Formula	System	Method	Remark	¹¹⁵In quadrupole coupling C_Q (eQV_zz/h) [MHz]
amorphous oxide of In and Zn in the atomic ratio 2:1	In atom (bonded to 5 O; 2.02 Å from the defect) at an O vacancy (charge +2; the missing O was bonded to 4 In; nearest metals In at 2.0 Å, In at 2.1 Å, In at 2.3 Å, In at 2.6 Å and In at 3.4 Å)	LAK on r²SCAN geometries	such values missed their lab check, which had only other elements; a learned potential made the glass	245